Computed values

We ran r2SCAN meta-GGA on Cu4Au2Zn (I4/mmm) and found that its Cu 3d electron count per atom (filled states) is 9.8, its centroid of the occupied Cu 3d PDOS (E_F = 0) is -2.78 eV, its Au 5d electron count per atom (filled states) is 9.7, its centroid of the occupied Au 5d PDOS (E_F = 0) is -5.08 eV, its Zn 3d electron count per atom (filled states) is 10 and its centroid of the occupied Zn 3d PDOS (E_F = 0) is -7.78 eV.
When C11H12ClN3S2 (P-1) is calculated with r2SCAN+rVV10, the shear modulus μ is 4.8 GPa, the modulus of elasticity is 12.7 GPa, the Poisson's coefficient ν is 0.33, the mass density is 1.54 g/cc, the inverse volume compressibility is 11.5 GPa and the elastic anisotropy index Aᵁ is 2.2.
We ran r2SCAN+rVV10 on PtTeS (P3m1) and found that its unscreened free-electron (Drude) plasma energy is 2.49 eV, its minimum unscreened plasma energy over polarizations is 2.39 eV, its lowest plasmon excitation energy is 20.56 eV, its solar-weighted absorptance of an optically thick sample is 43 %, its luminous transmittance T_lum for a 10 nm thin film is 16 % and its energy width ΔE of the hyperbolic window is 0.00 eV.
We ran r2SCAN+rVV10 on SnSr4S5 (I4) and found that its principal EFG component V_zz at the Sr site is 1.10 ×10²¹ V/m², its Sr quadrupolar asymmetry parameter η_Q is 0.39, its magnitude of C_Q(Sr) is 8.11 MHz, its maximum strontium nuclear quadrupole resonance (NQR) frequency is 1.34 MHz, its principal EFG component V_zz at the Sn site is -16.4 ×10²¹ V/m² and its Sn quadrupolar asymmetry parameter η_Q is 0.00.